DFT-r2SCAN predicts that Ta₂Ba₃N₅F₂ (I4/mmm, tetragonal) has a reflectance (λ = 450 nm) of 25 %, a reflectance (λ = 550 nm) of 26 %, a reflectance (λ = 633 nm) of 22 % and a reflectance (λ = 650 nm) of 22 %.